DFT results

compound; symmetry; functional; result
CaKAs; F4̄3m, no. 216; DFT-HSE06; computed Eg^dir 2.78 eV
Sn₄AgCs₃; Imm2, no. 44; DFT-r2SCAN; volume 45.0 A^3/atom
CsSbTe₂; R3̄m, no. 166; r2SCAN+rVV10; "frequency of the most intense infrared-active mode 76 cm-1; band strength A of the most intense infrared absorption 1162 km/mol per formula unit; total IR intensity per unit volume 9.60 km/mol per Å³; ω_max(Γ) without LO-TO splitting 155 cm-1"
Sb₂N₂H₅Cl₁₁; P1, no. 1; r2SCAN+D3; volume 21.3 A^3/atom
Rb4LiYO4; I222; DFT-r2SCAN; volume 20.2 A^3/atom
Cr₃K₄Br₇F₆; P6̄, no. 174; r2SCAN+U; volume 23.6 A^3/atom
MnAgCl₄; Fdd2, no. 43; r2SCAN+U; "largest atom-resolved magnetic moment 4.35 μ_B; magnetization 0.34 T; magnitude of the spin polarization at the Fermi level 96 %; ferromagnetic stabilization energy relative to the lowest competing magnetic order 7 meV per magnetic atom"
Ti2Cu4Al; R-3m; DFT-r2SCAN; heat of formation -0.21 eV per atom